First-principles data

When Si: the Si(001) surface with 4 Cl and 2 Si added, structure 0bda2c is calculated with DFT-r2SCAN, the E_rel (start = 0) is -2.06 eV.